Si: silicon with 1 B and 2 Sb added, and 2 Si removed, structure 51cfd0 | r2SCAN | ΔE vs. initial structure: -0.24 eV